First-principles data

Si dangling bond (backed by three C) with N in place of the Si near the interface of SiO2 on the polar faces of 4H-SiC (model 3), 0.7 Å into the 4H-SiC from interface 1, the Si face, (0001), of 4H-SiC against SiO2
functional: r2SCAN meta-GGA
remark: one site in one model; shallow levels aren't counted
thermodynamically stable charge state with E_F at the 4H-SiC valence band maximum: 1 e
stable charge state for E_F at the 4H-SiC conduction band minimum: 0.00 e